Simulation summary

1. atomic sulfur (one atom) on free-standing pristine ML 1H-WSe2, atom at the site where it lands: HSE06-D3(BJ) on r2SCAN+rVV10 geometries calculated band gap at Γ for a periodic sheet of 81 atoms 1.99 eV
2. one Si atom on free-standing monolayer 1H-WS2 with two S vacancies, one in each face and as close as they can be, where it lands: HSE06-D3(BJ) on r2SCAN+rVV10 geometries (remark: bonds of the sheet break open) calculated band gap at Γ for a periodic sheet of 79 atoms 1.72 eV
3. one S atom on free-standing monolayer h-BN with a 21.8° tilt grain boundary of pentagons and heptagons containing B–B bonds, at the permeation transition state, relaxed defect with two inequivalent sides, one labeled upper: HSE06-D3(BJ) on r2SCAN+rVV10 geometries (remark: bonds of the sheet break open; the gap may be that of the cell's other boundary) calculated band gap at Γ for a periodic sheet of 96 atoms 3.45 eV
4. one H2 molecule on free-standing monolayer 1H-MoSe2 with a vacancy of one Mo and three of its Se neighbours (cut from the upper face), dissociated, chemisorbed: HSE06-D3(BJ) on r2SCAN+rVV10 geometries (remark: the defect has reconstructed, with an atom moved to another site; one such state, which may not be the lowest) calculated band gap at Γ for a periodic sheet of 77 atoms 0.79 eV
5. single NO molecule on free-standing monolayer hexagonal BN with a ten-atom hole made of two fused rings, each of the 8 atoms at its rim capped by one H, the relaxed defect's two sides differ, and one is called the upper, in its physisorption well on the way out below: r2SCAN+rVV10 calculated band gap at Γ for a periodic sheet of 94 atoms 1.01 eV
6. system of one N atom and an unsupported 1H-WS2 monolayer with one vacant S site in its upper face, from-below landing configuration: r2SCAN+rVV10 calculated band gap at Γ for a periodic sheet of 80 atoms 0.84 eV